Computed values

compound & system & theory & remark & stacking energy relative to AbA Bc [meV per unit cell] \\
\hline
bilayer of boron phosphide on MoSSe (S-Mo-Se from the bottom) in AbA Ab stacking & stacking notation starts at the bottom, capitals mark anions, common in-plane lattice imposed on the layers & HSE06-D3(BJ) on r²SCAN+rVV10 geometries & not checked against measurements; sensitive to the layer spacing, which this method didn't relax & 68.24 \\